DFT results

formula; space group; theory; energy of mixing ΔE_mix (reference states: Sn2SeTe and Sn2SeS, both in space group R-3m) [meV/atom]
ordered SnSe0.5Te0.25S0.25; C2/m; PBEsol; 14.32